Calculated properties

Task: estimate the PET-OMAD-S (machine-learned potential) result for tetragonal WO3 in No. 130 (-1.5% uniaxial strain along [110]).
Answer: strain energy per atom 2.247 meV per atom and applied uniaxial stress (σ > 0 for tension) -3.610 GPa

Task: estimate the r2SCAN+rVV10 result for Sn2PtFeNb2 in No. 122 (+1.5% biaxial strain in the (100) plane).
Answer: strain energy per atom 7.663 meV per atom and mean in-plane stress (negative in compression) 4.303 GPa

Q: What does bond-order (force field) give for zinc-blende ZnTe (-0.8% uniaxial strain along [111])?
A: The strain energy per atom is 0.384 meV per atom and the applied uniaxial stress (σ > 0 for tension) is -0.561 GPa.

Task: estimate the WC result for Al2O3 in R3m (-1.5% biaxial strain in the (0001) plane).
Answer: strain energy per atom 7.559 meV per atom and mean in-plane stress (negative in compression) -9.023 GPa

Q: What does PET-OMat-S (machine-learned potential) give for rhombohedral Bi (+3% uniaxial strain along [1-100], other dimensions held)?
A: The strain energy per atom is 6.060 meV per atom and the applied uniaxial stress (σ > 0 for tension) is 1.723 GPa.

Q: What does DFT (PBEsol) give for MgZnHgO3 in P2/m (+1% uniaxial strain along [001])?
A: The strain energy per atom is 0.310 meV per atom and the applied uniaxial stress (σ > 0 for tension) is 0.895 GPa.

Task: estimate the HSE06 hybrid DFT result for In4GaP2Sb3 in R3m (-1% biaxial strain in the (0001) plane).
Answer: strain energy per atom 2.170 meV per atom and mean in-plane stress (negative in compression) -1.179 GPa

Q: What does r2SCAN meta-GGA give for Cd3Mg2S4Se in No. 44 (+1.5% biaxial strain in the (001) plane)?
A: The strain energy per atom is 1.619 meV per atom and the mean in-plane stress (negative in compression) is 0.679 GPa.